Computed values

AlSbO4 (aluminum antimonate) (Cmcm) | hybrid DFT (HSE06) | calculated smallest direct gap: 3.245 eV
PtReS4 (C2/m) | DFT (LDA) | density of states within about 0.2 eV of the Fermi level: 0.506 states/eV per atom
Mn5Ga2Pb (I-4m2) | DFT-PBEsol (remark: not the ground state) | density: 9.376 g/cm³ | mean distance to the nearest neighbour: 2.578 Å | lattice constant a: 3.952 Å | lattice constant c: 14.09 Å | mean distance from the Pb site to its 12 nearest neighbours: 2.757 Å
C18H16N2O4 (P-1), at 3 GPa | rVV10 (remark: doubtful) | electron effective mass: 2.55 m_e
Ir2Co3AgNi2Al8 (Amm2), on the lattice of Ir2AgPt3Ni2Al8 | DFT-PBEsol | density of states within about 0.4 eV of the Fermi level: 0.489 states/eV per atom | spin polarisation near the Fermi level: -4.01 % | largest spin moment on one atom: 0.486 μB
PdPtAu7 (P-31m) | DFT-PBEsol | volume: 16.4 Å³/atom
brookite titania | RS-DDH | calculated band gap: 3.69 eV [expt.: band gap 3.0 eV (brookite)]
MnFe2Co (I4/mmm) | DFT-PBEsol (remark: doubtful) | lowest optical phonon at the zone centre (negative if imaginary): 218.5 cm⁻¹
SrNb2O6 (strontium metaniobate) (P-31m) | DFT (r2SCAN) | median energy of the optical transitions: 8.220 eV
Ba2SmMnS5 (Cmc2_1) | DFT-PBE | formation energy: -1.95 eV/atom
Li2TaBiO6 (R3) | DFT-PBEsol | static dielectric constant: 30.1
CdBiAsO5 (P-1), +1.5% biaxial strain in the (001) plane | HSE06+BSE | binding energy of the lowest direct exciton: 0.538 eV | refractive index at 589 nm with excitons: 2.223
V2MoSe6 (P-6m2), +1% uniaxial strain along [11-20] | PBEsol+DMFT | calculated band gap: 0.00 eV
MnSi2 (Fm-3m) | RPA@PBEsol (remark: doubtful: it includes the strain energy of another functional's geometry) | formation energy: 0.04 eV/atom
BeZnSiGeAs4 (C2), I-4 order | GW (G₀W₀@r²SCAN) | calculated band gap: 1.37 eV
ZrPdAuIn (F-43m) | PET-OMat-S (machine-learned potential) | shear modulus (Hill average): 24.92 GPa | Young's modulus (Hill average): 70.09 GPa | elastic constant C11: 133.1 GPa | elastic constant C12: 120.6 GPa | elastic constant C44: 56.51 GPa | Poisson's ratio (Hill average): 0.406
Mg7Sn (Fm-3m), +2% biaxial strain in the (001) plane | SCAN | density of states within about 0.2 eV of the Fermi level: 0.381 states/eV per atom
Zn2SiO4-V (Imma), -3.6% biaxial strain in the (100) plane, other dimensions held | DFT (r2SCAN) | energy relative to the unstrained cell: 38.53 meV/atom | mean in-plane stress, positive in tension: -18.64 GPa
GeTiSe3 (R-3) | sX-LDA (remark: doubtful: a missing or small moment may come from starting with too little spin, or none) | largest spin moment on one atom: 0.016 μB
FeCo3Ge (Cmcm), at 2 GPa | vdW-DF2 | calculated band gap: 0.00 eV
Pr2ZnSi (P4/mmm) | DFT-PBEsol | mean Fermi velocity: 0.694 10⁵ m/s | spin polarisation near the Fermi level: 81.51 % | largest spin moment on one atom: 1.961 μB
SnPbCd2Br4I4 (P-1), +2.25% biaxial strain in the (100) plane, other dimensions held | r²SCAN+rVV10+SOC | hole mass (harmonic mean over directions): 1.258 m_e
Ti2CoNiSi2 (R3m) | HISS | density of states within about 0.2 eV of the Fermi level: 0.499 states/eV per atom
RhRu7 (Fm-3m) | WC | density of states within about 0.2 eV of the Fermi level: 1.004 states/eV per atom
Nb6CoRh (P-4m2) | optPBE-vdW | density of states within about 0.4 eV of the Fermi level: 1.008 states/eV per atom
Fe2Ga2O5 (P-3m1), spins alternating (11-20) planes | hybrid DFT (HSE06) | magnetic moment: 0.00 μB/atom
Na3NO3Se (R3c) | DFT-PBEsol | volume: 14.3 Å³/atom
Co2Pd2Pt (I4mm), on the lattice of Co2Pd2Ni | DFT-PBEsol | density of states within about 0.2 eV of the Fermi level: 1.092 states/eV per atom | spin polarisation near the Fermi level: -29.58 % | largest spin moment on one atom: 1.758 μB | orbital moment of the most magnetic element: 0.056 μB
Ti3NbW2Ag2 (Pmm2), at 3 GPa | SOGGA | density of states within about 0.2 eV of the Fermi level: 0.932 states/eV per atom
ordered Zr0.2Ti0.8Se2 (P-3m1), at 1 GPa | HISS (remark: doubtful) | calculated band gap: 0.39 eV
Zr4N3 (R3m), +1.6% biaxial strain in the (0001) plane, other dimensions held | DFT (r2SCAN) | mean distance to the nearest neighbour: 2.292 Å | shortest distance from Zr to its first shell of neighbours: 2.252 Å | longest distance from Zr to its first shell of neighbours: 2.366 Å
PbCd2SeTe2 (I4/mmm), on the lattice of PbGe2SeTe2 | DFT-PBEsol | density of states within about 0.2 eV of the Fermi level: 0.314 states/eV per atom